Computed values

- isolated Mn adatom on Au(100): transition-state theory on RPBE with r2SCAN+rVV10's prefactor (remark: the same calculation in r2SCAN+rVV10 missed its lab check on barriers; the prefactor is assumed, and may be tenfold off) rate per path of the adatom exchange mechanism with a surface-layer atom at 25 °C 1.3e+11 s⁻¹
- amorphous Ga-Zn-O with Ga:Zn = 1:5, O atom (neighbours Ga at 1.81 Å (which has 4 O), Zn at 1.95 Å (4 O), Zn at 1.95 Å (4 O); 3.22 Å from the defect) at an O vacancy (charge 0; the missing O was bonded to 1 Ga and 3 Zn; nearest metals Zn at 1.4 Å, Zn at 1.8 Å, Zn at 1.9 Å, Ga at 3.0 Å and Zn at 3.4 Å): LAK on r2SCAN geometries (remark: such values missed their lab check; a learned potential made the glass; includes a lasting rearrangement of the glass; the sign means little, as η is near 1) ¹⁷O C_Q 5.10 MHz, quadrupolar asymmetry parameter ηQ 0.99
- near-interface N-Ga3 dangling bond for Al2SiO5 on GaN(0001), 1.0 Å into the GaN from interface 2, the N face, (000-1), of GaN against Al2SiO5, total charge +1, reaction: N-H + H on an anion → bare N + H2: DFT (r2SCAN) (remark: one path at one site in one model; not checked against measurements) energy of the reaction's starting state measured from an isolated uncharged dangling bond, H2 in vacuum and a hole at the GaN valence-band top -4.05 eV
- h-boron nitride, carbon-for-nitrogen substitution next to a missing boron atom, at the measured lattice, charge -1, spin 1/2, about C1 symmetry, nucleus: B with 3 N at 1.46 to 1.59 Å, 3.06 Å from the atom with the most spin: hybrid DFT (HSE06) (remark: a lower, rearranged state exists; in a test radical the isotropic part was over 25% off the all-electron value) a_iso(¹¹B) -1.53 MHz, A_dip(¹¹B) (A∥ = A_iso + 2A_dip) -0.86 MHz
- low-density a-InGaZnO4 (ρ = 5.24 g/cm³), O atom (neighbours In at 2.05 Å (which has 4 O), In at 2.08 Å (5 O), In at 2.13 Å (6 O)), defect-free, quenched sample 8, 1 eV broadening, energy scale calibrated to ZnO's measured peak: r2SCAN with a full core hole (remark: not checked against measurements; a learned potential made the glass) maximum cross-section σ_max of the 1st of 2 O K-edge absorption peaks 1.03 Mb, σ_peak (O K-edge, 2nd of 2 peaks) 0.77 Mb
- phosphosilicate glass with one P to eight Si (modelled as Si32P4O74), reaction P=O + HCl → P(Cl)-OH of one molecule with one P=O bond, mean over 3 typical bonds: r2SCAN on r2SCAN+rVV10 geometries (remark: barely checked against measurements; the glass is a bond-switching model; probably about 0.2 eV too low, to judge by coupled cluster on molecules; many such bonds gave no path) E(TS) − E(free molecule) − E(empty glass) 1.51 eV, E_act with respect to the molecule's most favorable state next to the bond 1.49 eV
- Si3H8* dissociation to SiH3SiH2* and SiH3* on the Si-terminated NiSi2(111) surface at a precoverage of 8.7 Cl nm⁻², 1.15 nm² cell: r2SCAN+rVV10//rev-vdW-DF2 (remark: the same calculation in rev-vdW-DF2 missed its lab check on clean surfaces' barriers; the surface itself rearranges; the layer rearranges into a higher form than its reference, and a lower one may exist; an adsorbed state may be short-lived; no saddle, and the path may rise further) proposed-path E_max relative to infinitely separated product adsorbates 1.47 eV
- antimony-doped 2H-WSe2 (P63/mmc) at a doping level of 6.7×10²⁰ atoms/cm³ (2.08% Se-site substitution), bulk layered crystal, periodic array of neutral dopants, at the undoped r2SCAN+rVV10 lattice: r2SCAN on r2SCAN+rVV10 geometries (remark: the same calculation in HSE06 missed its lab check) relative spin-orbit correction to the hole conductivity mass (host bands held rigid, equal hole density) -11 %
- monoclinic gallium oxide, osmium-for-gallium substitution, on the Ga site with 6 O neighbours at a mean 2.00 Å, net spin 3 μB at charge +2 and 2 μB at charge +1: DFT (r2SCAN) (remark: such barriers missed their lab check, and real ones can be far lower) activation barrier for capture of an electron at charge +2, Marcus model 0.31 eV
- freestanding (111)-oriented nonpolar Pbcn Hf0.5Zr0.5O2 thin film with a thickness of 5 cation layers, indexed on a 4.9 × 5.7 × 5.2 Å cell, Hf and Zr in alternate planes, with 2 H2O taken up on each face per 48 Å² cell: r2SCAN+rVV10 (remark: not checked against measurements; it may have no barrier to the lower form; only metastable) E_form from bulk monoclinic P21/c and free molecular H2O at 0 K 238.3 meV per cation, energy relative to the most stable structure found for this film 65 meV per cation
- a Si dangling bond (backed by three Si) near the interface of SiO2 on Si(001) (model 3), 0.8 Å into the Si from interface 2, total charge 0, reaction: Si• + H2O → Si-OH + H: DFT (r2SCAN) (remark: one path at one site in one model; the bonds that change differ from those named; the released atom ends up bonded, not free; an end point may not be fully relaxed; the path dips below its end; the reactants have a lower arrangement; the products have a lower arrangement; not checked against measurements) reaction energy 0.04 eV
- a-InGaZnO (In:Ga:Zn = 2:3:1), O atom (neighbours Ga at 1.81 Å (which has 4 O), Ga at 1.86 Å (4 O); 3.0 Å from the defect) at interstitial H (charge -1; as H on metal; nearest metals In at 1.8 Å, Zn at 1.9 Å, Ga at 2.3 Å, In at 2.6 Å and In at 3.5 Å): HSE06 on r2SCAN geometries (remark: such values missed their lab check; a learned potential made the glass; usually not the lowest form at this charge; includes a lasting rearrangement of the glass) ¹⁷O C_Q -4.41 MHz, quadrupolar asymmetry parameter ηQ 0.83
- Mo36Si24C40 with an amorphous structure, melt-quenched: DFT (PBEsol) (remark: some light atoms bonded to each other; a learned potential made the glass) electronic density of states at the Fermi energy 0.40 states/(eV atom)
- hydroxylated w-ZnO(10-10) (3.0 terminal OH, 3.0 bridging OH and 3.0 H2O per nm²), reaction O-H* + GaMe3 → O-GaMe2* + CH4 (first ligand exchange), 1.34 nm² cell: r2SCAN+rVV10 d(H–C) at the TS (bond formed) 1.33 Å, d(Ga–O) at the TS (bond formed) 3.17 Å, transition-state interatomic distance of the O–H bond broken in the reaction 1.33 Å, transition-state interatomic distance of the Ga–C bond broken in the reaction 2.22 Å, lower bound on the imaginary vibrational wavenumber of the transition state 992 cm-1
- reaction TiCpCl3* → TiCpCl2* + Cl* on Si-terminated C54-TiSi2(111) precovered with 13.9 H per nm², 1.36 nm² cell: harmonic transition-state theory on rev-vdW-DF2 (remark: this method missed its lab check on clean surfaces' barriers; the surface itself rearranges; may include a further rebuilding of the surface; may be too fast, as any rise to the separated fragments isn't counted) log10 of the rate constant of the forward reaction in s⁻¹ at 200 °C 2.8, log10 of the rate constant of the forward reaction in s⁻¹ at 300 °C 4.4, log10 of the rate constant of the forward reaction in s⁻¹ at 400 °C 5.5, log10 of the reactive sticking coefficient at 300 °C, neglecting site blocking by the layer -8.3
- clean monoclinic HfO2(-111) surface, one impact of a neutral 25 eV Ar atom, incident at 30° from the normal, on a line that passes 0.55 Å from Hf 1.2 Å below the top and 1.68 Å from O 0.6 Å below the top, slab at 0 K, depths below the host's highest atom, negative above it: r2SCAN molecular dynamics (remark: one trajectory, not a mean) kinetic energy (KE) of the substrate atoms at a simulation time of 37 fs 9.59 eV, kinetic energy (KE) of the substrate atoms at a simulation time of 45.6 fs 9.44 eV, kinetic energy (KE) of the substrate atoms at a simulation time of 54.2 fs 7.64 eV, kinetic energy (KE) of the substrate atoms at a simulation time of 62.7 fs 6.39 eV, kinetic energy (KE) of the substrate atoms at a simulation time of 71.1 fs 5.79 eV, kinetic energy (KE) of the substrate atoms at a simulation time of 79.6 fs 5.49 eV